Computed values

With DFT-r2SCAN, we obtain for NbReSe2Te2 in P-6m2, No. 187 (remark: doubtful: it includes the strain energy of another functional's geometry) a formation energy from the elements of -0.29 eV per atom.